Formula  Symmetry  System  Theory  Remark  Result
initially bare GaAs(110), then modified (added Cl: 3.0 per nm²)  -  recoil ejection of As from the surface, kick along the outward normal to the As atom, which has 2 As-Ga and 1 As-As bonds to the surface and lies 0.50 Å below the highest atom, 1.35 nm² cell at 0 K, one trajectory after a recoil of 6.337 eV  r2SCAN molecular dynamics  -  restoring force on the arsenic atom at t = 14.42 fs 3.15 eV/Å; restoring force on the arsenic atom at t = 27.38 fs 3.80 eV/Å; restoring force on the arsenic atom at t = 47.23 fs 2.78 eV/Å; restoring force on the arsenic atom at t = 73.39 fs 0.78 eV/Å; restoring force on the arsenic atom at t = 104.65 fs 0.48 eV/Å; restoring force on the arsenic atom at t = 140.37 fs 0.27 eV/Å
Si0.5Ge0.5(100)-p(2×2) (clean, asymmetric-dimer model)  -  Cl atom (in ClH2Si; bonded to Si) of reacted SiH2Cl2 (split into ClH2Si (on Ge) and Cl (on Si)), at a coverage of 0.82/nm²  r2SCAN ΔSCF on r2SCAN+rVV10 geometries  its lab check passed, but had no case like this; one random arrangement of the alloy; other products may be lower  Cl 2p3/2 binding energy (referenced to the vacuum level of the adsorbate-free surface, calibrated to one measured line) 204.58 eV
thermal ALD of ZrAl3 on Al-terminated D023-ZrAl3(110) from Zr(CH3O)(MeCp)2(CH3), then Al(CH3)3, then H2  -  doses: 10 Pa for 2 s then 100 Pa for 10 s then 100 Pa for 10 s, with 5 s purges  a mean-field microkinetic model on RPBE//rev-vdW-DF2 (worse than guessing on published processes)  this model missed its lab check; the model has no sink for the precursor's carbon, so any that stays limits growth; no growth of ZrAl3, with solid ZrC favoured; that may be false, as this functional puts deposition too far uphill; the co-reactant alone keeps depositing its own metal  net Al gain per ALD cycle at a substrate temperature of 300 °C 0.00 atoms/nm²; net Zr gain per ALD cycle at a substrate temperature of 300 °C 0.00 atoms/nm²
Ru(0001), with a quarter layer of O in hcp hollows (2×2)  -  surface Ru atom (bonded to O and 9 Ru, and to O of the adsorbate; 0.9 Å below the adsorbate-free surface's top heavy atom) beside intact adsorbed Hf(MeCp)2Me(OMe), coverage 0.57 per nm²  r2SCAN on r2SCAN+rVV10 geometries  at best metastable, as a reacted form is lower  Bader atomic charge q(Ru) in the electronic ground state 0.36 e; QTAIM charge of Ru in the presence of the core hole, including the hole's charge 0.05 e
MoS2 monolayer with 2.9 added Cl atoms/nm²  -  recoil ejection of Cl from the surface, 1.40 nm² slab at 0 K, Cl launched at 4.789 eV along the outward normal from 4.29 Å below the top atom, 2 bonds to substrate Mo, single run  r2SCAN molecular dynamics  -  vertical rise Δz of Cl at 125.3 fs 3.51 angstrom; vertical rise Δz of Cl at 159.27 fs 4.05 angstrom; vertical rise Δz of Cl at 193.25 fs 4.54 angstrom; vertical rise Δz of Cl at 227.22 fs 5.01 angstrom; vertical rise Δz of Cl at 265.44 fs 5.51 angstrom; vertical rise Δz of Cl at 307.9 fs 6.03 angstrom
one extra H2O molecule (intact or dissociated into two OH groups) in low-density a-InGaZnO4 (5.53 g/cm³)  -  at a site beside a void where it rests at charge 0 as two hydroxyls, with O bonded to Zn at 1.96 Å, Zn at 2.00 Å, Zn at 2.02 Å, and O bonded to Zn at 2.00 Å, In at 2.11 Å, Fermi level at the conduction band minimum, against water vapour  HSE  a learned potential made the glass; not checked against measurements, and a related check on crystals missed; without dispersion; one site in one model; includes a lasting rearrangement of the glass  defect formation energy, q = 0 -1.69 eV
β-Si3N4(0001) termination carrying 6.0 NH2 + 6.0 NH per nm²  -  N atom (in a molecule with no bond to the surface; bonded to 2 C and Hf; accepting an H bond from N; one of 4 alike) of intact adsorbed Hf(NMe2)4, at a coverage of 0.67/nm²  HSE06 ΔSCF on r2SCAN+rVV10 geometries  not checked against measurements  N 1s CLS vs. the N site with one Hf and 2 C as bonded neighbours in gas-phase TDMAHf -0.69 eV
elementary step CoH(PF3)* → Co(PF3)* + H* at the Co/Si-terminated (110) surface of CoSi2  -  -  harmonic transition-state theory on rev-vdW-DF2  this method missed its lab check on barriers  log10 of the rate constant of the forward reaction in s⁻¹ at 200 °C 12.7; log10 of the rate constant of the forward reaction in s⁻¹ at 300 °C 12.8; log10 of the rate constant of the forward reaction in s⁻¹ at 400 °C 12.8; log10 of the reverse rate constant in s⁻¹ at 300 °C, per site at unit coverages 7.0
amorphous ZrO2 on an amorphous Al2O3 substrate  -  Zr atom (bonded to 6 O at 1.98 to 2.79 Å; 2.3 Å from the defect's centre; 1.7 Å into the amorphous ZrO2 from the interface) at an O vacancy (charge +2; 1.8 Å into the amorphous ZrO2 from the interface) in a stack  HSE06 ΔSCF  atoms' shifts narrowly missed their lab check; one small model of the interface; includes a wider rearrangement of the stack  Zr 3d CLS vs. the same atom with the defect absent 0.56 eV
gaseous Zr(C12H24N3)2Cl2 (C12H24N3 has SMILES CC(C)N=C([N-]C(C)C)N1CCCCC1)  -  from the crystal with space group P-1, 2 formula units per primitive cell, hypothetical packing copied from the Ti analogue  rev-vdW-DF2  -  total dipole moment μ_tot 7.63 D; average length of the Zr–Cl bonds 2.425 angstrom; average length of the Zr–N bonds 2.242 angstrom
gaseous CoF2Cl  -  name: chlorodifluorocobalt  binary-encounter-Bethe (BEB) theory on G0W0 levels//ωB97X-D3(BJ)  not checked against measurements  total cross section for ionization by electron impact at 15 eV 0.383 Å²; total cross section for ionization by electron impact at 20 eV 1.92 Å²; total cross section for ionization by electron impact at 30 eV 4.45 Å²; total cross section for ionization by electron impact at 50 eV 7.03 Å²; total cross section for ionization by electron impact at 70 eV 8.00 Å²; total cross section for ionization by electron impact at 100 eV 8.38 Å²
monoclinic arsenic(III) selenide  P2_1/c, No. 14  Co interstitial  HSE  a lower state may be missing; this method missed its lab check on levels  no-phonon line energy for electron trapping by the defect in charge state +2 1.48 eV; d_FC (electron capture, initial charge state +2) 0.12 eV; average phonon energy for electron capture in charge state +2 19 meV; Huang–Rhys factor (lower bound) for electron capture in the +2 charge state 6.3; classical barrier for nonradiative electron capture in the +2 charge state 3.91 eV; PL peak position for radiative electron capture by the +2 charge state 1.36 eV
Rh(111) whose terrace holds 4.0 Br atoms per nm²  -  etch step *RhBr2 + *Br → RhBr3(g) (the Rh is an adatom, and takes Br from the terrace), simulation cell with a 0.99 nm² cross-section parallel to the surface  r2SCAN+rVV10  r2SCAN+rVV10's magnetism here may be an artefact; the saddle may be that of another motion  ZPE correction to E_a 0.00 eV
amorphous In-Ga-Zn oxide (In:Ga:Zn = 4:1:1)  -  O atom (bonded to 3 In and 1 Zn; 2.70 Å from the defect) at two interstitial H from a split H2 (charge 0; as one H on metal and a hydroxyl; the metals nearest to either H are In at 1.8 Å, In at 2.6 Å, In at 2.6 Å, In at 2.6 Å and In at 2.7 Å)  r²SCAN  not checked against measurements; a learned potential made the glass; with the core hole its sign may differ  initial-state O 1s core-level binding energy shift relative to the O average in the defect-free film -0.23 eV; O 1s BE shift (initial state only, same atom, defective minus pristine) -0.33 eV
interstitial H in amorphous In-Si oxide (In:Si = 14:1)  -  152-atom sample no. 2, Fermi level at the conduction band minimum, against ½H2  HSE  a learned potential made the glass; not checked against measurements; includes a lasting rearrangement of the glass  energy of formation at the most favourable site as a hydroxyl group with two neighbouring trapped electrons (charge -1) 0.18 eV
(CH3)2NNH2 on Mo(110) with 10.7 preadsorbed CO per nm²  -  1.12 nm² of surface per periodic cell  rev-vdW-DF2  -  minimum bond length from adsorbed-species nitrogen to surface molybdenum 2.31 angstrom; longest carbon-nitrogen bond length in the adsorbate 1.49 angstrom; N-N bond length of the adsorbed species 1.47 angstrom
initially clean asymmetric-dimer Ge(100)-p(2×2) with F added to a coverage of 3.1 × 10¹⁴ atoms/cm²  -  recoil ejection of GeF from the surface, 1.28 nm² cell, 0 K, initial velocity along the outward normal given to the whole GeF unit, which is anchored by 3 Ge-Ge bonds and whose Ge sits 1.67 Å below the top atom  r²SCAN  -  mean length of the Ge-Ge bonds anchoring it to the surface, before the kick 2.48 angstrom; Ge-F interatomic distance within the group, before the kick 1.77 angstrom; net Bader charge on the group before the kick -0.04 e
the gas-phase reaction NiCl2(NH3) → NiCl2 + NH3  -  -  a collision-limit estimate on PBE0-D3(BJ)  not checked against measurements  common logarithm of an upper bound on the high-pressure-limit rate constant in s⁻¹ at 200 °C 2.9; common logarithm of an upper bound on the high-pressure-limit rate constant in s⁻¹ at 300 °C 5.1; common logarithm of an upper bound on the high-pressure-limit rate constant in s⁻¹ at 400 °C 6.7
amorphous GaZnO_x (Ga/Zn = 1/2)  -  O atom (bonded to 1 Ga and 3 Zn; 3.98 Å from the defect) at an O vacancy holding one H (charge -1; as H on metal; the missing O was bonded to 1 Ga and 3 Zn; nearest metals Ga at 1.7 Å, Zn at 1.9 Å, Zn at 2.1 Å, Zn at 2.3 Å and Ga at 3.5 Å)  r²SCAN  not checked against measurements; a learned potential made the glass; metals trap two of the electrons, and in HSE06 such forms are almost never as stable as charge +1; without the cell's charged background, about 0.2 eV higher per unit of positive charge; with the core hole its sign may differ  initial-state O 1s core-level binding energy shift relative to the O average in the defect-free film 0.71 eV; O 1s BE shift (initial state only, same atom, defective minus pristine) -0.06 eV
trigonal niobium subnitride  P-31m, No. 162  O interstitial, O2 partial pressure of 1 bar, provided no compound precipitates  PBEsol on rescaled r2SCAN geometries  not checked against measurements; beyond the dilute limit, so only a formal value  common logarithm of the equilibrium O-to-host atom ratio in solid solution at 100 °C 29.7; common logarithm of the equilibrium O-to-host atom ratio in solid solution at 400 °C 14.1; common logarithm of the equilibrium O-to-host atom ratio in solid solution at 800 °C 6.9
wurtzite ZnO(0001) carrying 5.6 bridging OH groups per nm²  -  etch step *Zn + *OH + HF(g) + NH3(g) → *Zn-F + H2O(g) + NH3(g) (HF turning OH into H2O, with NH3 as the proton's relay), computational cell spanning 1.08 nm² in the surface plane  HSE06-D3(BJ)//r2SCAN+rVV10  not checked against measurements; the polar slab has an unscreened field  combined adsorption energy E_ads of both molecules in the pre-reaction complex (negative if favourable) -1.09 eV; reaction energy ΔE_r (free reactants → free products) -0.27 eV; reaction energy ΔE at the most favourable site found (isolated reactants to isolated products) -0.48 eV; energy of the adsorbed products relative to the separated reactants -2.20 eV
[Co(C6H8N3O2)(H2O)3]⁺ cation in water  -  octahedral, quartet, ligand bound by 1 amine N, 1 carboxyl O and 1 ring N, protonated at ring N; ligand, in any protonation state: L-histidinate  B3LYP-D4/C-PCM with no outer waters  -  length of the O–H bond to the most positive H atom 0.971 angstrom; ZPE 590.2 kJ mol⁻¹; coordination number of Co 6
cubic ordered Mg0.25Zn0.75Se  P-43m, No. 215  Re-for-Mg substitution, ordered alloy, Re and Mg chemical potentials of 0 and 0 eV, respectively, referenced to the pure elements  r2SCAN with HSE06 band edges  the defect may not keep this charge in a larger cell; an unsure finite-size correction; not checked against measurements  formation energy (charge +4, Fermi level at VBM) 3.75 eV
α-cristobalite SiO2(101) with 4.9 single silanols per nm²  -  band of the O-C stretch of CH3 bonded to O (mixed with the Hf-O stretch of O bonded to C and Hf; the higher in wavenumber of 2 such; one mode per cell) at the reacting site after the step O-Hf(OMe)3* + H2O → O-Hf(OH)(OMe)2* + MeOH (earlier: Hf(OMe)4 monomer binds at O-H and loses OMe as MeOH), 1.6 nm² cell  rev-vdW-DF2  the product may have lower forms  average bond length for the stretching mode 1.404 angstrom